| formula | space group | theory | V/N [Å³/atom] |
|---|---|---|---|
| Y4MgAg | P4/mmm | r2SCAN | 29 |
| La3ZnN | P4/mmm, #123 | HSE03 | 25 |